Computed values

compound	space group	case	theory	result
rhombohedral BaCu2In	R-3m, No. 166	cadmium replacing indium, 1 in every 8 substituted	GGA-PBEsol	ΔE_sub 0.39 eV
ScHfTe4	P2/m	sheet, 2 layers	r²SCAN	mean density of states in a window of roughly ±0.2 eV centred on EF 0.392 states/eV per atom